Computed values

Sn3Ge3Se5Te (P4mm), +1.6% (001) biaxial strain / PET-OMat-S (machine-learned potential) / volume 27.4 Å³ per atom
stishovite (SiO2) / PBE0 (remark: doubtful: it includes the strain energy of another functional's geometry) / energy relative to the C2/m structure -49.57 meV/atom
CsKNa2Zn4P4 (I4mm) / WC / mean electron effective mass 0.11 electron masses
antifluorite Li2S / DFT-PBEsol / Poisson's ratio (Hill average) 0.187 / longitudinal speed of sound in a polycrystal 7.197 km/s / transverse speed of sound in a polycrystal 4.467 km/s / elastic Debye temperature 593.6 K
VCoNiSi3 (R3m) / LDA (VWN) (remark: doubtful: the gap is so narrow that the bands may be crossed or inverted) / calculated smallest direct gap 0.872 eV
Mg2HgZn2Te5 (I-4m2) / r²SCAN+D4 (remark: doubtful: it includes the strain energy of another functional's geometry) / formation energy -0.66 eV per atom
Cu2V2Se3S3 (Pm) / TM / density of states within about 0.2 eV of the Fermi level 0.573 states/eV per atom
MoCrIr6 (P4/mmm), -4.5% uniaxial strain along [100], other dimensions held / MS-PBEl / density of states within about 0.2 eV of the Fermi level 0.550 states/eV per atom / spin polarisation near the Fermi level 37.03 % / largest spin moment on one atom 2.158 μB
MnFe4Co4Ni (P4mm), uniaxially strained by +3% along [110] / DFT-PBEsol / volume 10.6 Å³ per atom
RuTi2O6 (P312), -0.75% (0001) biaxial strain / PBEsol+DMFT / largest lasting moment of a d shell in the paramagnet 1.561 μB / largest instantaneous moment of a d shell 2.003 μB
CsRbOsO4 (I-4) / SOGGA11-X / calculated band gap 4.50 eV
Ti2Cu3Ni (Cmmm), using the Ti2Cu3Al cell parameters / optB88-vdW / density of states within about 0.2 eV of the Fermi level 0.972 states/eV per atom / spin polarisation near the Fermi level 18.97 % / largest spin moment on one atom 0.575 μB
HfTi2C2 (P3m1), under 10 GPa / LAK / density of states within about 0.2 eV of the Fermi level 0.328 states/eV per atom
PuGa (I4/mmm), uniaxially strained by +1.5% along [110] / DFT-PBEsol / calculated band gap 0.00 eV
PtIn2SnO6 (R3), on the lattice of NiIn2SnO6 / HSE12 / calculated band gap 0.00 eV
thortveitite-type Mg2As2O7 / mTASK / hole mass (harmonic mean over directions) 1.538 m_e / median energy of the optical transitions 13.20 eV
Ti4C2TeSe (P-6m2) / hybrid DFT (HSE06) / volume 13.9 Å³ per atom
CoFe3 (R-3m) / MACE-MPA-0 (machine-learned potential) / volume 11.8 Å³ per atom
Ba4PdCuZn2 (P-6m2) / optB88-vdW (remark: doubtful: it includes the strain energy of another functional's geometry) / formation energy -0.34 eV per atom
Zr2Si (Pnma), +2.4% (001) biaxial strain, out-of-plane dimension fixed / DFT (LDA) / density of states within about 0.4 eV of the Fermi level 1.007 states/eV per atom
Sr2MnNbO6 (Fm-3m), starting from the Fm-3m structure / DFT (r2SCAN) / lattice constant a 7.934 Å / density 5.574 g/cm³ / mean distance to the nearest neighbour 2.143 Å / shortest distance from Nb to another atom 1.976 Å
WMoS3Se, two-dimensional structure, εyy = +2%, other strain components zero, y in-plane and ⊥ shortest lattice vector / hybrid DFT (HSE06) / lowest optical phonon at the zone centre (negative if imaginary) 126.6 cm⁻¹
Ni12InSi3 (P4/mmm) / hybrid DFT (HSE06) / calculated band gap 0.00 eV
SrNiPdAlSi (Pma2) / hybrid DFT (HSE06) / volume 18.1 Å³ per atom